Calculated properties

Formula & System & Theory & Remark & Bader charge of Hf (ground state) [e] & Bader charge of Hf (with the core hole, counting its charge) [e] \\
\hline
bare monoclinic-phase HfO$_{2}$ (001) substrate & surface Hf atom (bonded to 6 O, and to O of the adsorbate; 1.2 Å below the adsorbate-free surface's top heavy atom) beside adsorbed atomic O, at a coverage of 0.95/nm² & r2SCAN on r2SCAN+rVV10 geometries & the surface is metastable, as it has a lower form & 2.63 & 2.77 \\